Simulation summary

With RPBE, we obtain for Ag at the hcp Ru Σ13 (31-40)[0001] symmetric tilt boundary (0.83 nm² per solute atom) (remark: the same calculation in r2SCAN missed its lab check) a segregation energy from a substitutional site in bulk Ru (negative if bound) (most stable site) of -1.17 eV.